MgBe3SiC3 [P21/m]; a fit to the RPA's screening (on r²SCAN's bands); inverse range of the screening: 1.42 Å⁻¹
Cs3TlCl6 [R-3c]; a fit to the RPA's screening (on r²SCAN's bands); inverse range of the screening: 1.19 Å⁻¹